First-principles data

## Ga₂ZnV, film, in (100) orientation,, about 9 Å thick, with Nb for the outermost V
vdW-DF-C09 results
calculated band gap: 0.00 eV